Calculated properties

| formula | symmetry | system | functional | remark | result | experiment |
|---|---|---|---|---|---|---|
| Sc2MgCSb | P4/mmm | - | SevenNet-0 (machine-learned potential) | - | elastic tensor component C44 34.53 GPa; VRH Poisson's ratio 0.325; longitudinal acoustic velocity (polycrystalline average) 5.581 km s⁻¹; speed of sound (shear waves, polycrystal) 2.840 km s⁻¹; Debye temperature from elastic constants 360.1 K | - |
| beta-gallium(III) oxide | - | ε_[100] = -2.4%, uniaxial | PBE0 | - | calculated minimum vertical band gap 4.904 eV | unstrained Ga2O3 (β, C2/m): smallest direct gap = 4.9 eV (ARPES) |
| Ga2PSb | Cm | - | DFT-PBEsol | without LO-TO splitting | highest-frequency Γ mode without LO–TO splitting 352 1/cm | - |
| GaV2C | R3m | - | DFT-r2SCAN | - | basal-plane resistivity due to electron-phonon scattering at 300 K 14.40 μΩ-cm; c-axis electron-phonon resistivity at 300 K 67.41 μΩ-cm; λ 0.295; electron mean free path at 300 K 6.728 nm | - |
| HgCs2F5 | P4/mmm | - | DFT (LDA) | - | cell volume per atom 20.2 Å3/atom | - |
| AuCoSr4 | P4/mmm | - | DFT-r2SCAN | - | lowest optical phonon frequency at Γ (imaginary shown as negative) 24.99 1/cm | - |
| LuScNb2O8 | I-4m2 | - | DFT-PBEsol | - | conduction-band effective mass 1.03 m0 | - |
| AlMoSb | I4mm | - | DFT-PBEsol | - | elastic tensor component C33 311.7 GPa; elastic tensor component C44 139.3 GPa; ħω_p (directional average) 1.501 eV; ħω_p,ab 1.464 eV; free-carrier plasma energy in the c direction 1.573 eV; orientationally averaged ρλ figure of merit 73.46 10⁻¹⁶ Ω m² | - |
| BaMgBiF | P4/nmm | +1% biaxial strain in the (001) plane | DFT-r2SCAN | - | strain perpendicular to the (001) plane -1.209 % | - |
| WHf4 | I4/m | - | rev-vdW-DF2 | - | density of states within about 0.2 eV of the Fermi energy 1.235 states/eV per atom | - |
| Zn2CuMgSe4 | I-42m | - | MACE-MPA-0 (machine-learned potential) | - | formation energy -0.66 eV atom⁻¹ | - |
| TiMnCoSn | F-43m | -1.5% biaxial strain in the (001) plane | DFT-r2SCAN | - | ρ 8.689 g/cm³; mean NN distance 2.592 Å; minimum distance from Mn to its nearest neighbors 2.592 Å; first-shell Mn bond distance (max.) 2.592 Å; strain perpendicular to the (001) plane 1.125 % | - |